Simulation summary

| Compound | Case | Method | Remark | Result |
|---|---|---|---|---|
| amorphous HfO2 on amorphous In3GaZn2O8 | Zn atom (bonded to 3 O at 1.89 to 2.01 Å and 1 N at 1.96 Å; bonded to the added N; 1.4 Å into the amorphous In3GaZn2O8 from the interface) at an O vacancy with added NH (charge 0; 0.1 Å into the amorphous In3GaZn2O8 from the interface) in a stack | r²SCAN ΔSCF on HSE06 geometries | atoms' shifts narrowly missed their lab check; one small model of the interface; a lower structure may be missing | Zn 2p binding energy shift with respect to the same atom without the defect -0.19 eV |
| a-In-Zn-O (cation ratio In:Zn = 1:3) | Zn atom (with a share of the trapped electrons; neighbours O at 1.88, 1.91 and 1.94 Å; nearest metal Zn at 2.80 Å; 2.42 Å from the defect) at an O vacancy (charge 0; the missing O was bonded to 2 In and 2 Zn; nearest metals Zn at 1.8 Å, In at 2.2 Å, In at 2.2 Å, Zn at 2.4 Å and Zn at 3.1 Å) | r²SCAN ΔSCF | not checked against measurements; a learned potential made the glass; it may ionize in a larger cell | zinc 2p core-level binding energy minus its mean value in the film without defects 0.44 eV |